{"formula": "fluorinated wurtzite ZnO (10-10) surface with an F coverage of 11.9 nm⁻²", "case": "reaction Zn* + F* + Hdmae(g) → Zn(dmae)* + HF(g) (dmae = 2-dimethylaminoethoxide) at a top Zn atom (originally bonded to 4 F and 1 O), 1.34 nm² slab cell", "xc": "HSE06-D3(BJ)//r2SCAN+rVV10", "remark": "not checked against measurements; the surface is metastable, as it has a lower form", "reaction energy of the ligand's uptake [eV]": -1.03}
{"formula": "F-terminated m-ZrO₂(-111) (18.0 F nm⁻²)", "case": "reaction ZrH3* + F* + SiH4(g) → ZrH4* + SiH3F(g) at a top Zr atom (originally bonded to already come out onto the surface, 6.4 Å from its site, and has 6 F), reconstructed surface, 1.33 nm² cell", "xc": "ωB97M-V//r2SCAN+rVV10", "remark": "not checked against measurements; includes a rearrangement of the surface; the surface has many rebuilt forms, and lower ones may exist; the surface is metastable, as it has a lower form", "reaction energy of the ligand's uptake [eV]": 0.88}
{"formula": "LaF3(0001)", "case": "reaction La* + DME(g) → La(DME)* (DME = 1,2-dimethoxyethane) at a top La atom (originally bonded to 9 F), 1.33 nm² cell", "xc": "RPBE//r2SCAN+rVV10", "remark": "not checked against measurements", "reaction energy of the ligand's uptake [eV]": 0.21}
{"formula": "clean In₂O₃(111), bixbyite (D5_3) structure", "case": "reaction InCl3* + en(g) → InCl3(en)* (en = ethylenediamine) at a top In atom (originally bonded to 5 O), 1.78 nm² slab cell", "xc": "rev-vdW-DF2//r2SCAN+rVV10", "remark": "not checked against measurements; a state may be metastable; the last uptake includes an O atom's return to its site", "reaction energy of the ligand's uptake [eV]": -2.30}
{"formula": "amorphous HfO₂ surface with an F coverage of 6.7 nm⁻²", "case": "reaction HfH* + F* + SiH4(g) → HfH2* + SiH3F(g) at a top Hf atom (originally bonded to 5 F and 1 O), 1.19 nm² slab cell", "xc": "rev-vdW-DF2//r2SCAN+rVV10", "remark": "not checked against measurements; one patch of a glass that a learned potential made; the surface is metastable, as it has a lower form", "reaction energy of the ligand's uptake [eV]": 0.87}
{"formula": "β-ZrF₄(-111) surface", "case": "reaction Zr* + F* + HBr(g) → ZrBr* + HF(g) at a top Zr atom (originally bonded to 6 F), 1.80 nm² slab cell", "xc": "RPBE//r2SCAN+rVV10", "remark": "not checked against measurements", "reaction energy of the ligand's uptake [eV]": 0.37}
{"formula": "β-ZrF₄(100) surface", "case": "reaction ZrCl* + F* + HCl(g) → ZrCl2* + HF(g) at a top Zr atom (originally bonded to 6 F), 1.54 nm² slab cell", "xc": "r2SCAN+rVV10", "remark": "not checked against measurements", "reaction energy of the ligand's uptake [eV]": 0.34}
{"formula": "bare Cr2O3(01-12)", "case": "reaction Cr* + Hacac(g) → Cr(acac)* + H* (on O) at a top Cr atom (originally bonded to 5 O), 1.32 nm² cell", "xc": "ωB97M-V//r2SCAN+rVV10", "remark": "not checked against measurements", "reaction energy of the ligand's uptake [eV]": -2.88}